Calculated properties

Calculations on La12In3Ga (space group P4/mmm) with r²SCAN yield an average net Bader charge per La atom of 0.57 e, an average net Bader charge per In atom of -1.72 e and an average net Bader charge per Ga atom of -1.68 e.

Calculations on Y3Ir2Ge4 (space group C2/m) with r²SCAN yield an average net Bader charge per Y atom of 1.67 e, an average net Bader charge per Ir atom of -1.26 e and an average net Bader charge per Ge atom of -0.62 e.

Calculations on CsGaVF6 (space group P312) with r2SCAN+U yield an average net Bader charge per Cs atom of 0.95 e, an average net Bader charge per Ga atom of 2.18 e, an average net Bader charge per V atom of 1.62 e and an average net Bader charge per F atom of -0.79 e.

Calculations on K2PtCl4 (space group P4/mmm) with r2SCAN+rVV10 yield an average net Bader charge per K atom of 0.86 e, an average net Bader charge per Pt atom of 0.56 e and an average net Bader charge per Cl atom of -0.57 e.

With r2SCAN+rVV10, we obtain for Au3Sn2Bi3 (space group Cmcm) an average net Bader charge per Au atom of -0.76 e, an average net Bader charge per Sn atom of 0.63 e and an average net Bader charge per Bi atom of 0.34 e.

With r²SCAN, we obtain for La3Zn2In3 (space group Cmcm) an average net Bader charge per La atom of 1.32 e, an average net Bader charge per Zn atom of -0.60 e and an average net Bader charge per In atom of -0.92 e.

With r²SCAN, we obtain for Y2InSn (space group P21/m) an average net Bader charge per Y atom of 1.55 e, an average net Bader charge per In atom of -1.42 e and an average net Bader charge per Sn atom of -1.69 e.

With r²SCAN, we obtain for Sc2RuGe2 (space group C2/m) an average net Bader charge per Sc atom of 1.55 e, an average net Bader charge per Ru atom of -1.12 e and an average net Bader charge per Ge atom of -0.99 e.

With r²SCAN, we obtain for Ni2GaAl2 (space group P-3m1) an average net Bader charge per Ni atom of -1.84 e, an average net Bader charge per Ga atom of 0.17 e and an average net Bader charge per Al atom of 1.75 e.

With r²SCAN, we obtain for CoGeSe (space group P21) an average net Bader charge per Co atom of 0.12 e, an average net Bader charge per Ge atom of 0.32 e and an average net Bader charge per Se atom of -0.44 e.

Calculations on C8H20Br2N2 (space group P21/c) with r2SCAN+rVV10 yield an average net Bader charge per C atom of 0.21 e, an average net Bader charge per H atom of 0.10 e, an average net Bader charge per N atom of -1.04 e and an average net Bader charge per Br atom of -0.76 e.

Calculations on TlBi5S8 (space group Cm) with r2SCAN+rVV10 yield an average net Bader charge per Tl atom of 0.68 e, an average net Bader charge per Bi atom of 1.36 e and an average net Bader charge per S atom of -0.93 e.

With r²SCAN, we obtain for Hf2GeSb (space group R3m) an average net Bader charge per Hf atom of 1.56 e, an average net Bader charge per Ge atom of -1.79 e and an average net Bader charge per Sb atom of -1.33 e.

With r²SCAN, we obtain for Y2ZnAl2 (space group C2/m) an average net Bader charge per Y atom of 1.49 e, an average net Bader charge per Zn atom of -1.51 e and an average net Bader charge per Al atom of -0.74 e.

Calculations on AgMnS2 (space group C2/m) with r²SCAN yield an average net Bader charge per Ag atom of 0.37 e, an average net Bader charge per Mn atom of 1.35 e and an average net Bader charge per S atom of -0.86 e.

With r2SCAN+rVV10, we obtain for CsAgCu2Br4 (space group I222) an average net Bader charge per Cs atom of 0.84 e, an average net Bader charge per Ag atom of 0.48 e, an average net Bader charge per Cu atom of 0.45 e and an average net Bader charge per Br atom of -0.55 e.

With r2SCAN+rVV10, we obtain for CrTa2SeS5 (space group Cm) an average net Bader charge per Cr atom of 1.21 e, an average net Bader charge per Ta atom of 1.91 e, an average net Bader charge per Se atom of -0.66 e and an average net Bader charge per S atom of -0.87 e.

With r2SCAN+rVV10, we obtain for KLu(C2O4)2·4H2O (space group I41/a) an average net Bader charge per K atom of 0.89 e, an average net Bader charge per Lu atom of 2.30 e, an average net Bader charge per H atom of 0.62 e, an average net Bader charge per C atom of 1.75 e and an average net Bader charge per O atom of -1.26 e.

Calculations on ZnInGaSeS3 (space group P1) with r²SCAN yield an average net Bader charge per Zn atom of 0.93 e, an average net Bader charge per In atom of 1.30 e, an average net Bader charge per Ga atom of 1.26 e, an average net Bader charge per Se atom of -0.75 e and an average net Bader charge per S atom of -0.91 e.

Calculations on YPd2Sn4 (space group Pnma) with r²SCAN yield an average net Bader charge per Y atom of 1.64 e, an average net Bader charge per Pd atom of -0.90 e and an average net Bader charge per Sn atom of 0.04 e.

Calculations on Ag6BiBr12 (space group R-3) with r2SCAN+rVV10 yield an average net Bader charge per Ag atom of 0.59 e, an average net Bader charge per Bi atom of 1.51 e and an average net Bader charge per Br atom of -0.42 e.

With r2SCAN+rVV10, we obtain for RbCrP2Se2S5 (space group C2) an average net Bader charge per Rb atom of 0.86 e, an average net Bader charge per Cr atom of 1.37 e, an average net Bader charge per P atom of 1.29 e, an average net Bader charge per Se atom of -0.46 e and an average net Bader charge per S atom of -0.78 e.

Calculations on Co3Ni2Pt2 (space group C2/m) with r²SCAN yield an average net Bader charge per Co atom of 0.37 e, an average net Bader charge per Ni atom of 0.19 e and an average net Bader charge per Pt atom of -0.74 e.

Calculations on Sc3NbCo8 (space group R3m) with r²SCAN yield an average net Bader charge per Sc atom of 1.48 e, an average net Bader charge per Nb atom of 0.89 e and an average net Bader charge per Co atom of -0.67 e.